Computed values

ScHf₂B₆ (space group P3̄1m, No. 162) by HSE => density of states N(E) averaged over approximately E_F ± 0.4 eV 0.138 states/eV per atom
YPd₅Al (space group P4/mmm, No. 123), silver dopant on a palladium site (AgPd) (12-fold site), 1/20 substitution by optPBE-vdW => density of states N(E) averaged over approximately E_F ± 0.4 eV 0.310 states/eV per atom
ScZrRh6 (space group P4/mmm) by GGA-PBEsol => density of states N(E) averaged over approximately E_F ± 0.4 eV 0.929 states/eV per atom
Cr3Si-type V₃Ni, bismuth dopant on a vanadium site (Bi_V), 1/24 substitution by LDA => density of states N(E) averaged over approximately E_F ± 0.4 eV 1.275 states/eV per atom
D022 NbAl3 (space group I4/mmm), La substituting for Nb, 1 in 9 by OFR2 => density of states N(E) averaged over approximately E_F ± 0.4 eV 0.232 states/eV per atom
Pt₂S₂SeTe (space group Cm, No. 8), neutral missing selenium atom (VSe) (site 1 of 2), 36-site supercell by rVV10 => density of states N(E) averaged over approximately E_F ± 0.4 eV 0.318 states/eV per atom
ScCu4P2 (space group P42/mnm), neutral Sc vacancy, 28-atom cell by HSE => density of states N(E) averaged over approximately E_F ± 0.4 eV 0.168 states/eV per atom
Ti₅Se₄ (space group I4/m, No. 87), bromine dopant on a selenium site (BrSe), 1/12 substitution by HSE => density of states N(E) averaged over approximately E_F ± 0.4 eV 0.512 states/eV per atom